Q: What does HSE06 at r2SCAN's lattice give for the Be_Al–C_N pair in wurtzite AlN (charge +4, C1 symmetry)?
A: The C–N separation averaged over 2 neighbours of the defect's carbon atom (72-site supercell, single-k-point sampling) is 1.390 Å and the Be–N separation averaged over 2 neighbours of the defect's beryllium atom (72-site supercell, single-k-point sampling) is 1.676 Å.